According to r²SCAN+rVV10, the ligand transfer F* + BCl3 → Cl* + BFCl2, which hands Cl to a top La atom (originally bonded to 9 F; already with 2 Cl in place of as many F) on (0001) LaF3 surface (1.33 nm² cell) (remark: this method missed its lab check on barriers; other bonds change too; the saddle may be that of another motion) has a reaction barrier with respect to the adsorbed reactant of 0.28 eV, a transition-state energy relative to the separated reactants of -0.95 eV and a barrier for the reverse step, starting from the adsorbed products of 0.21 eV.
At the r²SCAN+rVV10 level, TaCl5 adsorbed on GaN(0001) with NH2 on 3/4 of the top Ga atoms and NH3 on the remaining 1/4 (coverage 0.95 per nm², intact) (remark: the slab has an unscreened polarization field) shows a shortest bond length between an Ta atom of the adsorbate and an N atom of the surface of 2.59 Å, a N-H(surf)···Cl hydrogen bond length (shortest, H···Cl) of 2.47 Å and a largest change in Ta-Cl bond length on adsorption of 0.058 Å.
According to rev-vdW-DF2, an ordered monolayer of the thiol C8H18S (R-SH → RS* + ½ H2, R = octyl) on clean nickel (111) surface (5.5 molecules per nm², 2 per cell) (remark: this kind of calculation missed its lab check; such tilts were far too large) has an average tilt of the tails away from the perpendicular to the surface of 21.5 deg.
At the r²SCAN with HSE06 band edges level, a Br dopant on an O site in rhombohedral lead zirconium titanium oxide (Pb2ZrTiO6) (R3m, No. 160) (on the 9b site with 1 Ti + 1 Zr neighbours at a mean 2.05 Å) (remark: a further charge may be stable; this method missed its lab check) shows an only thermodynamically stable charge state of 1 e.
At the r²SCAN on r²SCAN+rVV10 geometries level, a B atom (in BCl2; bonded to 2 Cl, and to 3 Cu of the surface) of the adsorbed product of the step BCl3 → BCl2* + Cl* on bare Cu(111) surface (coverage 1.14 per nm²) (remark: the product may have lower forms) shows a ground-state QTAIM charge of B of 1.06 e, a q_Bader(B) with the core hole (hole charge included) of -0.10 e and a change in adsorbate Bader electron population from the ground state to the core-hole state (overestimates electron transfer) of 1.31.
At the r2SCAN level, V_O near the orthorhombic Hf0.5Zr0.5O2(100)/amorphous Al2O3 interface (3.3 Å into the orthorhombic Hf0.5Zr0.5O2 from interface 1, at a site bonded to 1 Hf + 2 Zr) (remark: one site in one model; a metastable level in HSE06; the same calculation in HSE06 missed its lab check) shows a thermodynamic transition level (0/-1) with respect to the valence band maximum of orthorhombic Hf0.5Zr0.5O2 of 4.40 eV and a thermodynamic transition level (-1/-2) with respect to the valence band maximum of orthorhombic Hf0.5Zr0.5O2 of 4.39 eV.
According to binary-encounter-Bethe (BEB) theory on Hartree-Fock orbitals with an ωB97M-V threshold, gaseous SiBr(OMe)2 (name: bromodimethoxosilicon) (remark: this method missed its lab check) has a maximum total electron-impact ionization cross section of 14.7 Å².
At the level of a mean-field microkinetic model on r²SCAN+rVV10//rev-vdW-DF2 (worse than guessing on published processes), thermal ALD of CuAl2 on Al-terminated θ-CuAl2(001) from Cu(dmap)2, then AlH3(N(CH3)3) (doses: 10 Pa for 2 s then 100 Pa for 10 s, with 5 s purges, dmap: 1-dimethylamino-2-propoxide) (remark: this model missed its lab check; the precursor already loosens a ligand as it lands; the model has no sink for the precursor's carbon, so any that stays limits growth; some by-products' volatility is assumed; saturation is unsure, as dense layers rebuild the surface; the cycles deposit an excess of the co-reactant's metal, off the film's composition, with solid Al2O3 favoured; the co-reactant alone keeps depositing its own metal; not yet steady) shows a net Cu GPC at 400 °C of 0.25 atoms/nm².
At the rev-vdW-DF2//r²SCAN+rVV10 level, the etch step (*O)3Si(OH) + H2O(g) → (*O)2Si(OH)2 + *OH (H2O breaking the Si-O back bond, with a neighbouring group of the surface as the proton's relay) on α-quartz SiO2(10-10) with 7.6 vicinal silanols per nm² (1.31 nm² cell) (remark: not checked against measurements) shows a reactant adsorption energy (negative if bound) of -0.61 eV, a ΔE_rxn from isolated reactants to product of 1.43 eV and a ΔE_rxn (separated reactants → product, best site found) of -0.05 eV.
According to HSE06, a Zr monovacancy in zircon-type ZrSiO4 (net spin 1 μB at charge +1 and 0 μB at charge 0) (remark: such values missed their lab check) has an emission FWHM at 0 K for electron capture in charge state +1 of 0.67 eV.
According to RPBE on rescaled r²SCAN geometries, S_i diffusion in tetragonal tungsten silicide (WSi2) (I4/mmm, No. 139) (remark: not checked against measurements) has an Em (3D diffusion, without ZPE) of 1.96 eV and an Em for 3D diffusion (incl. r2SCAN ZPE) of 1.91 eV.
According to RPBE//rev-vdW-DF2, the reaction NH3* → NH2* + H* on Ir(211) precovered with 1.6 acac per nm² (1.82 nm² cell, acac: acetylacetonate) (remark: the layer has a lower arrangement that the search missed; counts from the reactant's rearranged layer; the search may have missed a lower arrangement of the layer) has a reverse Ea relative to isolated adsorbed products of 1.58 eV.
According to HSE06, a Ge dopant on an Al site paired with an Al monovacancy in α-Al2O3 (R-3c, No. 167) (in its lowest form at each charge) (remark: the spin is unsure; not checked against measurements) has an acceptor level (0/-) above Ev of 1.35 eV, a pressure coefficient of the (0/-1) transition level relative to the valence band maximum of 0 meV/GPa and a linear pressure coefficient of E_CBM − ε(0/-1) of 51 meV/GPa.
At the HSE06 on r²SCAN geometries level, cubic aluminum antimonide (AlSb) (F-43m, No. 216) (in shear on (111) along [11-2], other stresses relaxed) (remark: the same calculation in r2SCAN missed its lab check) shows an estimated ideal shear strength (ISS) at the peak strain from r2SCAN of 4.50 GPa.
According to PBEsol on HSE06 geometries, a Pd dopant on an Al site in aluminum nitride (AlN) (charge +1, spin 1, about C3v symmetry, nucleus: N with 3 Al at 1.93 to 1.94 Å and 1 Pd at 2.00 Å, 2.0 Å from the atom with the most spin) has a ¹⁴N Fermi contact hyperfine constant of 0.49 MHz, a ¹⁴N anisotropic hyperfine constant b (A∥ = a + 2b) of -1.03 MHz, a ¹⁴N quadrupole coupling constant e²qQ/h of 4.43 MHz and a Voronoi spin population of the atom of 0.041 electrons.
At the HSE06-D3(BJ)//r²SCAN+rVV10 level, the etch step (*Ge)GeF3 + F(g) → *Ge• + GeF4(g) (F• breaking the last Ge-Ge back bond) on mono-H-terminated Ge(111), one H per top-layer Ge (1.25 nm² cell) (remark: this method missed its lab check on barriers; a barrierless path may exist; a lower path may exist; any barrier to the etchant's arrival is left out; its electronic state is in doubt; no saddle was found; semilocal DFT tends to lower or remove radicals' barriers) shows an activation energy from the initial state of 0.76 eV.
According to r²SCAN ΔSCF on HSE06 geometries, a Si atom (bonded to 1 O at 1.68 Å, 1 N at 1.70 Å, 1 Si at 2.31 Å and 1 Ge at 2.33 Å; bonded to the added N; 0.7 Å into the Si0.75Ge0.25 from the Si0.75Ge0.25/SiO2 interface at the channel's upper face) at a Si dangling bond (backed by one Ge, one O and one Si) with added NH2 (charge 0; 0.3 Å into the amorphous SiO2 from the Si0.75Ge0.25/SiO2 interface at the channel's upper face) in a stack of Si0.75Ge0.25(001) channel strained to Si with HfO2/SiO2 as gate dielectric (remark: atoms' shifts narrowly missed their lab check; one small model of the interface; the alloy is an ordered stand-in; the frozen core made Si's shifts 12% too large in test molecules) has a ΔBE(Si 2p) vs. the interior average of defect-free Si0.75Ge0.25 of 1.15 eV.
According to PW6B95-D3(BJ)//ωB97X-D3(BJ), the gas-phase abstraction Sc(Me-amd)3 + CH3 → Sc(CH3NC(CH3)NCH2)(Me-amd)2 + CH4 (Me-amd: N,N'-dimethylacetamidinate) (remark: the same calculation in ωB97M-V missed its lab check on activation energies) has an enthalpy barrier at 298 K with respect to the free reactants on the doublet potential energy surface of 11.0 kJ/mol.
According to PBEsol on rescaled r²SCAN geometries, one additional H atom incorporated in an amorphous Ta75Si25 matrix (in one cell, at the most stable site, with nearby atoms Ta 1.99, Ta 2.02, Ta 2.07, Ta 2.11 Å away, without zero-point energy) (remark: the same calculation in r2SCAN missed its lab check on diffusion barriers; a learned potential made the glass) has a solution energy per atom at the most stable site relative to H2 gas of -0.63 eV.
At the HSE06 level, interstitial H near the GeO2/Ge(110) interface (5.6 Å into the amorphous GeO2 from interface 2, bonded to 1 O at charge +1, bonded to 1 O at charge -1) (remark: one site in one model; one charge is only metastable; its rebonding leaves an atom further out short of a bond; the H stays a proton, with its electrons on the stack's own atoms; this method missed its lab check; includes rebonding) shows a charge transition level above the Ge VBM for 0 → +1, at the fixed geometry of the initial charge state of -0.14 eV, a Franck-Condon shift in the final state of the 0 → +1 charge transition of 0.95 eV and a mass-weighted distortion ΔQ (+1/0) of 12.5 amu^½ Å.
At the PBEsol on r²SCAN geometries level, Os diffusion via vacancies in cubic nickel silicide (Ni3Si) (Pm-3m, No. 221) (on Ni's site, paired with a vacancy of Ni) (remark: the same calculation in r2SCAN missed its lab check) shows a Q at fixed vacancy concentration of 1.19 eV.
According to PBEsol on r²SCAN geometries, Bi at an Ta site in a-TaB2 (mean over sites) (remark: not checked against measurements; a learned potential made the glass; only 1 site gave a value; sites were chosen for an easy hop of the host's atom) has a ΔQ relative to Ta self-diffusion (ΔEm − Eb, vacancy mechanism, Eb > 0 for attraction) of -1.35 eV.
At the HISS level, interstitial H in amorphous In-Ge oxide (In:Ge = 5:1) (Fermi level at the conduction band minimum, against ½H2) (remark: a learned potential made the glass; not checked against measurements) shows a standard deviation across samples of the minimum formation energy over all sites, charge +1 of 0.28 eV and a standard deviation across samples of the formation energy at the most stable site in charge state -1 (hydride only for charge -1) of 0.21 eV.
According to HSE06 (partly with r²SCAN force constants) + T-matrix and Boltzmann transport, a H dopant on an O site in baddeleyite (ZrO2) (threefold O site, charge -1, no free-carrier scattering, 1e20 defects/cm³, axes a < b < c) (remark: the same calculation in r2SCAN missed its lab check on dopants that give free carriers; the defect's scattering is probably a little low; the change in the bonds probably reaches beyond the atoms calculated; the host's anharmonic force constants fit less well than usual) has a κL along a at 300 K of 9.35 W/mK, a b-axis lattice thermal conductivity κ_lat at 300 K of 9.81 W/mK and a phonon thermal conductivity normal to the (001) plane at 300 K of 8.19 W/mK.
At the r2SCAN level, an Au interstitial defect in indium phosphide (InP) (in the lowest form on its migration path) (remark: a rival form or path lies close; this method missed its lab check) shows a relaxation volume for q = +1, EF at the VBM of 19.4 Å^3 and a V_rel (q = +1, EF = CBM) of 33.1 Å^3.
At the r2SCAN level, a Sr dopant on a Hf site paired with an O monovacancy in monoclinic HfO2 (charge -2, on the O site with 3 Hf at 2.04 to 2.14 Å) (remark: such values missed their lab check, which had only other elements; the frozen core may make Hf's shifts 10 to 20% too large) shows an initial-state Hf 4f core-level binding energy shift relative to the pristine crystal for an atom 2.6 Å from the defect center of -0.90 eV, an initial-state Hf 4f core-level binding energy shift relative to the pristine crystal for an atom 2.8 Å from the defect center of -0.62 eV and an initial-state Hf 4f core-level binding energy shift relative to the pristine crystal for an atom 3.8 Å from the defect center of -0.42 eV.
According to r²SCAN ΔSCF, an O atom (bonded to 1 Hf at 2.07 Å and 3 Ti at 2.09 to 2.34 Å; 2.9 Å from the defect's centre; 1.3 Å outside the electrode's outer plane that the polarization points towards) at Cl on N's site (0.9 Å into the electrode from the electrode's outer plane that the polarization points towards) in a stack of orthorhombic Hf0.5Zr0.5O2 slab between the (111) surfaces of two TiN electrodes, with a further 5.6 O atoms per square nanometre (remark: atoms' shifts narrowly missed their lab check; one small model of the interface; the oxide has a head-to-head domain wall) has a defect-induced shift in the O 1s binding energy of the same atom of -0.21 eV.
At the r2SCAN level, a Zn atom (bonded to 3 O and 1 H; to 4 O without the defect; 1.68 Å from the defect) at interstitial H (charge -1; as H on metal; nearest metals Ga at 1.7 Å, Zn at 1.7 Å, Ga at 2.6 Å, Zn at 2.9 Å and Zn at 3.3 Å) in amorphous Ga-Zn oxide (Ga:Zn = 1:2) (remark: such values missed their lab check; a learned potential made the glass; usually not the lowest form at this charge) shows a ⁶⁷Zn quadrupole coupling C_Q (eQV_zz/h) of -18.8 MHz and a η (EFG) of 0.32.
According to HSE06 on r²SCAN geometries, an O atom (bonded to 1 In, 1 Ga and 1 Zn; to 1 In, 2 Ga and 1 Zn without the defect; 2.06 Å from the defect) at an O vacancy (charge +2; the missing O was bonded to 1 In, 1 Ga and 1 Zn; nearest metals Zn at 1.8 Å, Ga at 2.0 Å, In at 2.6 Å, In at 3.3 Å and In at 3.4 Å) in a-In–Ga–Zn–O with cation ratio In:Ga:Zn = 3:1:2 (remark: such values missed their lab check; a learned potential made the glass; the structure isn't a minimum in HSE06) has a ¹⁷O quadrupolar coupling constant C_Q of 6.59 MHz.
At the PBE0-D3(BJ)/SMD//B3LYP-D4 level, the wet chemical oxidation of the Si-Ge bond in SiGe (cluster model SiH2(GeH3)-GeH3) by HO2⁻ in water (no further explicit waters, etchant at 1 mol/L, multistep oxidation) (remark: this method missed its lab check; no saddle was found, so a constrained structure stands in for it; with so few waters the separated reactants lie too high, so the etchant seems too reactive) shows a ΔG‡(TS1) vs. separated reactants (Si–O formation, 25 °C) of 30.7 kJ/mol.
At the rev-vdW-DF2 level, the surface reaction SiH4* → SiH3* + H* over NiSi(111) (Ni/Si termination) at an iPr-dad coverage of 0.6 per nm² (1.54 nm² cell, iPr-dad: 1,4-diisopropyl-1,4-diazabutadiene) (remark: this method missed its lab check on clean surfaces' barriers) shows a forward activation barrier from the adsorbed reactant of 0.13 eV, a reverse Ea relative to isolated adsorbed products of 1.38 eV and a TS energy vs. gas-phase reactant of -0.15 eV.
At the HSE06 on r²SCAN geometries level, an O atom (bonded to 3 In; 2.99 Å from the defect) at an O vacancy (charge +2; the missing O was bonded to 4 In; nearest metals In at 2.3 Å, In at 2.4 Å, In at 2.6 Å, In at 2.7 Å and Ga at 3.3 Å) in a-In–Ga–Zn–O with cation ratio In:Ga:Zn = 3:2:1 (remark: such values missed their lab check; a learned potential made the glass; the structure isn't a minimum in HSE06) shows a ¹⁷O quadrupolar coupling constant C_Q of 5.54 MHz.